Computed values

Task: estimate the DFT (PBEsol) result for the (10-11) Co2PdNi2 surface [R-3m, #166] (d_slab = 6.6 Å).
Answer: magnetic moment 1.05 μB/atom

Q: What does r2SCAN meta-GGA give for the (100) surface of TaCo3 [I4/mmm] (5.4 Å film)?
A: The magnetic moment is 0.90 μB/atom.

Q: What does DFT (PBEsol) give for the (0001) TiAu3Zn3 surface [R-3, #148] (d_slab = 12.0 Å)?
A: The magnetic moment is 0.02 μB/atom.

Q: What does r2SCAN+rVV10 give for NiSeO3 [Pnma] (remark: not the ground state)?
A: The magnetic moment is 0.40 μB/atom.

Q: What does DFT-LDA give for the (100) surface of CaCo2As2 [P4/nmm] (6.1 Å film)?
A: The magnetic moment is 0.00 μB/atom.

Task: estimate the DFT (PBEsol) result for Ir2BiO6 [P-31m, #162] (remark: not the ground state).
Answer: magnetic moment 0.21 μB/atom

Task: estimate the LDA+U result for the (10-10) DyAgSn surface [P63mc, #186] (d_slab = 4.1 Å).
Answer: magnetic moment 1.76 μB/atom

Task: estimate the rVV10 result for PuSb2 [Cmce].
Answer: magnetic moment 1.67 μB/atom

Task: estimate the DFT-LDA result for the (100) U2Co2In surface [P4/mbm, #127] (d_slab = 11.0 Å).
Answer: magnetic moment 0.28 μB/atom

Q: What does r2SCAN meta-GGA give for the (100) Mn4RhCo3 surface [I4/mmm, #139] (d_slab = 4.0 Å)?
A: The magnetic moment is 2.94 μB/atom.

Task: estimate the DFT (PBEsol) result for V5S8 [C2/m, #12].
Answer: magnetic moment 0.11 μB/atom

Task: estimate the HSE06 hybrid DFT result for Rb2VF5 [Immm].
Answer: magnetic moment 0.25 μB/atom

Task: estimate the DFT (PBEsol) result for the (110) Rh3CoGa4 surface [P4/mmm, #123] (d_slab = 10.5 Å).
Answer: magnetic moment 0.00 μB/atom

Q: What does HSE06 hybrid DFT give for CaMnIrGe2 [I-4m2, #119]?
A: The magnetic moment is 0.68 μB/atom.

Task: estimate the DFT (PBEsol) result for ThCrS3 [Pnma, #62] (remark: not the ground state).
Answer: magnetic moment 0.47 μB/atom

Task: estimate the DFT-LDA result for PtCu2Ni4 [P-1].
Answer: magnetic moment 0.28 μB/atom

Q: What does r2SCAN meta-GGA give for the (11-20) CeAl2Ge2 surface [P-3m1, #164] (d_slab = 8.5 Å) (remark: doubtful)?
A: The magnetic moment is 0.32 μB/atom.

Q: What does HSE06 hybrid DFT give for Co5Ir7 [Cmmm, #65] (remark: doubtful: the cell isn't fully relaxed)?
A: The magnetic moment is 0.91 μB/atom.

Q: What does DFT (PBEsol) give for Re4FeSi3 [I4/mcm, #140]?
A: The magnetic moment is 0.12 μB/atom.

Task: estimate the DFT-LDA result for the (100) Sr2Cu2CoO2S2 surface [I4/mmm, #139] (d_slab = 7.6 Å).
Answer: magnetic moment 0.26 μB/atom

Task: estimate the HSE06 hybrid DFT result for CrMnSe4 [P2/m, #10].
Answer: magnetic moment 0.88 μB/atom

Task: estimate the r2SCAN meta-GGA result for TbOCl [P4/nmm, #129].
Answer: magnetic moment 2.00 μB/atom

Q: What does DFT (PBEsol) give for the (100) surface of W2Co3Pt4 [C2/m] (12.1 Å film)?
A: The magnetic moment is 0.25 μB/atom.

Q: What does r2SCAN meta-GGA give for MnCo5 [P4/mmm, #123] (remark: doubtful)?
A: The magnetic moment is 2.00 μB/atom.

Task: estimate the optB88-vdW result for WIrCo2 [Cmcm].
Answer: magnetic moment 0.16 μB/atom

Q: What does r2SCAN meta-GGA give for the (100) PuMn2Si2 surface [I4/mmm, #139] (d_slab = 7.6 Å)?
A: The magnetic moment is 1.97 μB/atom.

Task: estimate the DFT (PBEsol) result for the (11-20) CoPt2Ni surface [R-3m, #166] (d_slab = 5.3 Å).
Answer: magnetic moment 0.88 μB/atom

Task: estimate the rev-vdW-DF2+SOC result for BaSrNiF6 [P3m1, #156].
Answer: magnetic moment 0.22 μB/atom

Task: estimate the HISS result for the (11-20) hexagonal Gd2O3 surface (d_slab = 3.7 Å).
Answer: magnetic moment 2.80 μB/atom

Q: What does rVV10+SOC give for a 2D sheet of MnCoTe2 [P-4m2, #115] (1-layer) (remark: doubtful: the cells may be in different spin or electronic states, so their differences needn't come from the stated change)?
A: The magnetic moment is 0.90 μB/atom.

Q: What does r2SCAN meta-GGA give for the (11-20) SrCoGe2 surface [R-3m, #166] (d_slab = 6.0 Å) (remark: doubtful: the cell isn't fully relaxed)?
A: The magnetic moment is 0.39 μB/atom.

Q: What does DFT (PBEsol) give for the (100) surface of CuTa2O6 [P-1] (3.6 Å film) (remark: not the ground state)?
A: The magnetic moment is 0.11 μB/atom.